Computed values

Formula  Symmetry  System  Functional  Remark  Result
one Li atom on free-standing monolayer 1H-WSe2 with a vacancy of one W and three of its Se neighbours (cut from the upper face)  -  -  rev-vdW-DF2 on r²SCAN+rVV10 geometries  the same calculation in r2SCAN+rVV10 missed its lab check  E_ads at the most favorable site, referenced to the isolated atom, positive for binding 2.52 eV; energy at the penetration transition state, referenced to the free atom -2.29 eV; energy of the lowest-energy site referenced to the adatom on the pristine sheet -1.49 eV; energy at the top of the pass-through path measured from the adatom state on the pristine monolayer -1.26 eV
cubic AlNi  No. 221  pair of oxygen atoms substituting for nickel in off-center positions, CsCl type structure, 108-site supercell, 2.64 Å apart, on lattice sites 2.86 Å apart, sharing no host neighbours, one O beside 1 Ni and 4 Al, one O beside 4 Al  RPBE on rescaled r²SCAN geometries  not checked against measurements; may include binding to the vacancy beside O; the interaction reaches far, so further shells and periodic images may matter  pair binding energy (positive when binding is favorable) 1.181 eV
one Cu atom on free-standing monolayer 1H-TaS2 with two S vacancies, one in each face and as close as they can be  -  -  rev-vdW-DF2  the same calculation in r2SCAN+rVV10 missed its lab check  E_ads at the most favorable site, referenced to the isolated atom, positive for binding 3.47 eV; energy at the penetration transition state, referenced to the free atom -2.58 eV; ΔE at the most stable site vs. bulk Cu 0.12 eV; ΔETS for passing through the sheet (ref. bulk Cu) 1.02 eV; energy of the lowest-energy site referenced to the adatom on the pristine sheet -0.41 eV; energy at the top of the pass-through path measured from the adatom state on the pristine monolayer 0.48 eV
one Rh atom adsorbed on a freestanding 1H-MoS2 monolayer bearing one upper-surface V_S, at 4% biaxial tension  -  -  rev-vdW-DF2 on r²SCAN+rVV10 geometries  the same calculation in r2SCAN+rVV10 missed its lab check  E_ads at the most favorable site, referenced to the isolated atom, positive for binding 5.36 eV; energy at the penetration transition state, referenced to the free atom -2.62 eV; energy of the lowest-energy site referenced to the adatom on the pristine sheet -1.80 eV; energy at the top of the pass-through path measured from the adatom state on the pristine monolayer 0.94 eV